formula, space group, theory, volume [Å³ per atom]
Ti3SiO8, Pm, PET-OMAD-S (machine-learned potential), 15.4